{"formula": "reaction Ir(MeCp)(chd)* → Ir(cyclo[CH2CHCHCHCHCH])(MeCp)* + H* on Ir(211)", "case": "chd: 1,3-cyclohexadiene", "xc": "r2SCAN+rVV10//rev-vdW-DF2", "remark": "the same calculation in rev-vdW-DF2 missed its lab check; an adsorbate's ring lies on the surface, and has nearly left its metal; DFT didn't follow the whole path", "activation barrier from the adsorbed reactant [eV]": 1.00}
{"formula": "dissociation of adsorbed Ni(CO)₄ into adsorbed Ni(CO)₃ and CO on Si-terminated NiSi₂(111) with 5.2 preadsorbed H atoms per nm²", "case": "slab cell with a surface area of 1.15 nm²", "xc": "RPBE//rev-vdW-DF2", "remark": "an adsorbed state may be short-lived; the reactant is unbound in this method, so this means little", "activation barrier from the adsorbed reactant [eV]": 0.95}
{"formula": "elementary step Al(CH₃CH(CH₂)CH₃)3I(ads) → Al(CH₃CH(CH₂)CH₃)3(ads) + I(ads) on ZrAl₃(110) (D0₂₃ structure, Al termination)", "xc": "r2SCAN+rVV10//rev-vdW-DF2", "remark": "the same calculation in rev-vdW-DF2 missed its lab check; an adsorbate has partly split; a reactant or product has no intact minimum", "activation barrier from the adsorbed reactant [eV]": 0.63}
{"formula": "reaction CH2C(CH2)NC* → CH2CCH2* + CN* on Ni-terminated δ-Ni2Si(100) (axes b < a < c) precovered with 7.6 Si per nm²", "case": "slab cell with a surface area of 1.05 nm²", "xc": "rev-vdW-DF2", "remark": "this method missed its lab check on clean surfaces' barriers; the barrier may be too high, as the path starts above the reactants' lowest state", "activation barrier from the adsorbed reactant [eV]": 1.34, "reverse activation barrier from the separately adsorbed products [eV]": 1.17, "energy of the transition state less that on the clean surface, both relative to the gas [eV]": 0.25}